DFT results

crystal & space group & method & result \\
\hline
K$_2$NaCrH$_6$ & No. 225 & r²SCAN shifted to the HSE06 gap & long-wavelength refractive index 1.69; electronic dielectric constant 2.86; optical constant n at 589 nm 1.72; Abbe number 31; photon energy hν at the 1 per micron onset of direct absorption 5.55 eV; computed onset–gap separation (E$_{onset}$ − E$_{gap}$) 0.78 eV \\
Cs$_6$PbBr$_8$ & No. 148 & r²SCAN shifted to the HSE06 gap+SOC & long-wavelength refractive index 1.76; electronic dielectric constant 3.11; optical constant n at 589 nm 1.81; optical anisotropy Δn in the long-wavelength limit 0.007; birefringence (λ = 589 nm) 0.008; Abbe number 21 \\
RbHIF$_7$ & No. 2 & r²SCAN shifted to the HSE06 gap+SOC & long-wavelength refractive index 1.56; electronic dielectric constant 2.42; optical constant n at 589 nm 1.57; optical anisotropy Δn in the long-wavelength limit 0.082; birefringence (λ = 589 nm) 0.086; Abbe number 43 \\
CsBiMo2O8 & P-3 & r²SCAN shifted to the HSE06 gap+SOC & long-wavelength refractive index 1.89; electronic dielectric constant 3.58; optical constant n at 589 nm 1.95; optical anisotropy Δn in the long-wavelength limit 0.002; birefringence (λ = 589 nm) 0.009; Abbe number 20 \\
Y$_3$Ge$_6$N$_{11}$ & No. 100 & r²SCAN shifted to the HSE06 gap & long-wavelength refractive index 2.23; electronic dielectric constant 4.98; optical constant n at 589 nm 2.30; optical anisotropy Δn in the long-wavelength limit 0.013; birefringence (λ = 589 nm) 0.016; Abbe number 26 \\
Ca$_4$GeSe$_5$ & No. 79 & r²SCAN+rVV10 shifted to the HSE06 gap & long-wavelength refractive index 2.55; electronic dielectric constant 6.49; optical constant n at 589 nm 2.77; optical anisotropy Δn in the long-wavelength limit 0.011; birefringence (λ = 589 nm) 0.081; Abbe number 7.8 \\
Ag$_2$GaAsSe$_4$ & No. 82 & r²SCAN+rVV10 shifted to the HSE06 gap & long-wavelength refractive index 3.10; electronic dielectric constant 9.59; optical constant n at 589 nm 3.95; optical anisotropy Δn in the long-wavelength limit 0.031; birefringence (λ = 589 nm) 0.031; photon energy hν at the 1 per micron onset of direct absorption 1.76 eV \\
HgCd(CO$_3$)$_2$ & No. 15 & r²SCAN shifted to the HSE06 gap & long-wavelength refractive index 1.82; electronic dielectric constant 3.32; optical constant n at 589 nm 1.86; optical anisotropy Δn in the long-wavelength limit 0.257; birefringence (λ = 589 nm) 0.278; Abbe number 32 \\
Np(PO$_4$)F & No. 14 & r²SCAN shifted to the HSE06 gap & long-wavelength refractive index 1.76; electronic dielectric constant 3.10; optical constant n at 589 nm 1.79; optical anisotropy Δn in the long-wavelength limit 0.064; birefringence (λ = 589 nm) 0.069; Abbe number 37 \\
CsCaCuH$_4$ & No. 11 & r²SCAN shifted to the HSE06 gap & long-wavelength refractive index 1.94; electronic dielectric constant 3.76; optical constant n at 589 nm 2.02; optical anisotropy Δn in the long-wavelength limit 0.027; birefringence (λ = 589 nm) 0.037; Abbe number 15 \\
BaPbIn$_2$Br$_6$ & No. 146 & r²SCAN shifted to the HSE06 gap+SOC & long-wavelength refractive index 2.18; electronic dielectric constant 4.76; optical constant n at 589 nm 2.34; optical anisotropy Δn in the long-wavelength limit 0.011; birefringence (λ = 589 nm) 0.061; photon energy hν at the 1 per micron onset of direct absorption 2.60 eV \\
α-BaCu$_2$Se$_2$ & - & r²SCAN shifted to the HSE06 gap & long-wavelength refractive index 2.83; electronic dielectric constant 8.01; optical constant n at 589 nm 3.24; optical anisotropy Δn in the long-wavelength limit 0.189; birefringence (λ = 589 nm) 0.330; photon energy hν at the 1 per micron onset of direct absorption 1.76 eV \\
BaCaZr$_8$(PO$_4$)$_{12}$ & No. 2 & r²SCAN shifted to the HSE06 gap & long-wavelength refractive index 1.66; electronic dielectric constant 2.76; optical constant n at 589 nm 1.68; optical anisotropy Δn in the long-wavelength limit 0.015; birefringence (λ = 589 nm) 0.016; Abbe number 49 \\
Li$_2$CdW$_2$O$_8$ & No. 2 & r²SCAN shifted to the HSE06 gap & long-wavelength refractive index 2.08; electronic dielectric constant 4.34; optical constant n at 589 nm 2.14; optical anisotropy Δn in the long-wavelength limit 0.119; birefringence (λ = 589 nm) 0.133; Abbe number 29 \\
CsBiCo$_2$Cl$_8$ & No. 148 & r²SCAN+U+rVV10 shifted to the HSE06 gap & long-wavelength refractive index 1.87; electronic dielectric constant 3.51; optical constant n at 589 nm 1.93; optical anisotropy Δn in the long-wavelength limit 0.020; birefringence (λ = 589 nm) 0.025; Abbe number 24 \\
Cs$_3$Hg$_2$PdF$_9$ & No. 164 & r²SCAN shifted to the HSE06 gap & long-wavelength refractive index 1.74; electronic dielectric constant 3.02; optical constant n at 589 nm 1.80; optical anisotropy Δn in the long-wavelength limit 0.030; birefringence (λ = 589 nm) 0.056; photon energy hν at the 1 per micron onset of direct absorption 3.05 eV \\
Cs$_2$Pu$_3$O$_8$(TeO$_3$)$_2$ & No. 2 & r²SCAN shifted to the HSE06 gap & long-wavelength refractive index 1.91; electronic dielectric constant 3.65; optical constant n at 589 nm 1.98; optical anisotropy Δn in the long-wavelength limit 0.121; birefringence (λ = 589 nm) 0.151; Abbe number 13 \\
BiPoI & P3m1 & r²SCAN+rVV10 shifted to the HSE06 gap & long-wavelength refractive index 3.66; electronic dielectric constant 13.4; optical constant n at 589 nm 5.00; optical anisotropy Δn in the long-wavelength limit 0.200; birefringence (λ = 589 nm) 0.851; photon energy hν at the 1 per micron onset of direct absorption 1.29 eV \\
FrSb(AsO$_4$)$_2$ & No. 147 & r²SCAN shifted to the HSE06 gap & long-wavelength refractive index 1.70; electronic dielectric constant 2.89; optical constant n at 589 nm 1.72; optical anisotropy Δn in the long-wavelength limit 0.045; birefringence (λ = 589 nm) 0.049; Abbe number 41 \\
Li4BiInO6 & C2 & r²SCAN shifted to the HSE06 gap & long-wavelength refractive index 1.95; electronic dielectric constant 3.79; optical constant n at 589 nm 2.00; optical anisotropy Δn in the long-wavelength limit 0.027; birefringence (λ = 589 nm) 0.025; Abbe number 23 \\
Zn$_3$Mn$_2$Ta$_4$O$_{16}$ & No. 1 & r²SCAN+U shifted to the HSE06 gap & long-wavelength refractive index 2.11; electronic dielectric constant 4.47; optical constant n at 589 nm 2.18; optical anisotropy Δn in the long-wavelength limit 0.136; birefringence (λ = 589 nm) 0.158; Abbe number 23 \\
NaLiHgTe$_2$ & No. 12 & r²SCAN+rVV10 shifted to the HSE06 gap & long-wavelength refractive index 2.71; electronic dielectric constant 7.33; optical constant n at 589 nm 3.34; optical anisotropy Δn in the long-wavelength limit 0.191; birefringence (λ = 589 nm) 0.545; photon energy hν at the 1 per micron onset of direct absorption 1.64 eV \\
Na$_2$MgSnSe$_4$ & No. 5 & r²SCAN+rVV10 shifted to the HSE06 gap & long-wavelength refractive index 2.34; electronic dielectric constant 5.47; optical constant n at 589 nm 2.55; optical anisotropy Δn in the long-wavelength limit 0.188; birefringence (λ = 589 nm) 0.209; photon energy hν at the 1 per micron onset of direct absorption 2.45 eV \\
CuVO3F & P-1 & r²SCAN shifted to the HSE06 gap & long-wavelength refractive index 2.25; electronic dielectric constant 5.08; optical constant n at 589 nm 2.36; optical anisotropy Δn in the long-wavelength limit 0.344; birefringence (λ = 589 nm) 0.382; Abbe number 16 \\
C$_5$H$_5$BF$_4$KNO & No. 57 & r²SCAN+rVV10 shifted to the HSE06 gap & long-wavelength refractive index 1.59; electronic dielectric constant 2.51; optical constant n at 589 nm 1.61; optical anisotropy Δn in the long-wavelength limit 0.222; birefringence (λ = 589 nm) 0.246; Abbe number 30 \\
Hg$_2$RhF$_8$ & No. 2 & r²SCAN shifted to the HSE06 gap & long-wavelength refractive index 1.82; electronic dielectric constant 3.32; optical constant n at 589 nm 1.92; optical anisotropy Δn in the long-wavelength limit 0.160; birefringence (λ = 589 nm) 0.288; photon energy hν at the 1 per micron onset of direct absorption 2.36 eV \\
Cs$_2$Pb$_2$Te$_2$Se & No. 12 & r²SCAN+rVV10 shifted to the HSE06 gap & long-wavelength refractive index 2.74; electronic dielectric constant 7.53; optical constant n at 589 nm 3.38; optical anisotropy Δn in the long-wavelength limit 0.393; birefringence (λ = 589 nm) 1.376; photon energy hν at the 1 per micron onset of direct absorption 1.52 eV \\
LiLuMnO$_3$ & No. 63 & r²SCAN+U shifted to the HSE06 gap & long-wavelength refractive index 1.88; electronic dielectric constant 3.53; optical constant n at 589 nm 1.93; optical anisotropy Δn in the long-wavelength limit 0.194; birefringence (λ = 589 nm) 0.207; Abbe number 19 \\
UO2(SeO4) & P21/c & r²SCAN shifted to the HSE06 gap & long-wavelength refractive index 1.83; electronic dielectric constant 3.33; optical constant n at 589 nm 1.86; optical anisotropy Δn in the long-wavelength limit 0.056; birefringence (λ = 589 nm) 0.044; Abbe number 30 \\
Zr$_3$Ni$_4$Bi$_2$Sb$_2$ & No. 121 & r²SCAN shifted to the HSE06 gap & long-wavelength refractive index 4.29; electronic dielectric constant 18.4; optical constant n at 589 nm 4.92; optical anisotropy Δn in the long-wavelength limit 0.008; birefringence (λ = 589 nm) 0.687; photon energy hν at the 1 per micron onset of direct absorption 1.35 eV \\
CsMoH$_2$Cl$_8$ & No. 2 & r²SCAN+U+rVV10 shifted to the HSE06 gap & long-wavelength refractive index 2.05; electronic dielectric constant 4.19; optical constant n at 589 nm 2.51; optical anisotropy Δn in the long-wavelength limit 0.129; birefringence (λ = 589 nm) 0.195; photon energy hν at the 1 per micron onset of direct absorption 2.01 eV \\
NiS$_2$ (nickel disulfide) & No. 58 & r²SCAN shifted to the HSE06 gap & long-wavelength refractive index 3.07; electronic dielectric constant 9.43; optical constant n at 589 nm 3.52; optical anisotropy Δn in the long-wavelength limit 0.407; birefringence (λ = 589 nm) 0.401; photon energy hν at the 1 per micron onset of direct absorption 2.07 eV \\